Simulation summary

compound; symmetry; system; theory; E(ε) − E(0) [meV/atom]; average in-plane stress (σxx + σyy)/2 (tensile > 0) [GPa]
SnSi3Ge4; Amm2; -2% biaxial strain in the (001) plane; GFN1-xTB (tight binding); 6.245; -2.123